Computed values

## RuO3* dissociation to RuO2* + O* at the (0001) surface of ruthenium
harmonic transition-state theory on rev-vdW-DF2 results
remark: this method missed its lab check on barriers; the saddle has no imaginary mode on a rigid slab
log10 of the forward rate constant in s⁻¹ (200 °C): 9.2
log10 of the forward rate constant in s⁻¹ (300 °C): 9.8
log10 of the forward rate constant in s⁻¹ (400 °C): 10.3
log10 of the backward rate constant in s⁻¹ (300 °C, per site at unit coverages): 3.5
log10 of the reaction probability per collision from the gas (300 °C): 0.0

## the reaction BHN(CH3)2* → N(CH3)2* + BH* on Mo(111)
harmonic transition-state theory on r²SCAN+rVV10//rev-vdW-DF2 results
remark: the same calculation in rev-vdW-DF2 missed its lab check on barriers
log10 of the forward rate constant in s⁻¹ (200 °C): 5.5
log10 of the forward rate constant in s⁻¹ (300 °C): 6.9
log10 of the forward rate constant in s⁻¹ (400 °C): 7.8
log10 of the backward rate constant in s⁻¹ (300 °C, per site at unit coverages): 4.8